DFT results

At the HSE06-D3(BJ)//r2SCAN+rVV10 level, the etch step (*Ge)(*GeF)(*Si)SiF → the surface without it + SiF2(g) (SiF2 leaving, with its neighbour's F) on Si0.5Ge0.5(100) (2×1) reconstruction with one F on each atom of the dimers (one Si at the site coordinated before the step to F at 1.59 Å, Si at 2.36 Å and Ge at 2.39 and 2.47 Å, 1.22 nm² simulation cell) (remark: not checked against measurements; one random arrangement of the alloy) shows a reaction energy to the separated products, at the best site found of 3.27 eV.